DFT results

| formula | space group | system | method | remark | result |
|---|---|---|---|---|---|
| ScCuS₂ | No. 156 | -1.6% uniaxial strain parallel to [0001] | RPBE | - | energy relative to the unstrained cell 1.750 meV/atom; uniaxial stress, positive in tension -1.757 GPa |
| ZrHf₂SSe₅ | No. 156 | +0.5% uniaxial strain parallel to [0001] | r2SCAN+rVV10 | - | lattice constant a 3.743 Å; lattice constant c 18.53 Å; density 6.465 g/cm³; mean distance to the nearest neighbour 2.649 Å; shortest distance from Se to its first shell of neighbours 2.667 Å; longest distance from Se to its first shell of neighbours 2.683 Å |
| W₂Mo₂Se₃Te₅ | No. 156 | (0001) plane strained biaxially by +1.6% | rev-vdW-DF2 | doubtful: the gap is so narrow that the bands may be crossed or inverted | theoretical band gap 0.0 eV |
| Cs₂YAgCl₆ | No. 225 | - | DFT-PBEsol | - | volume 30 Å³ per atom |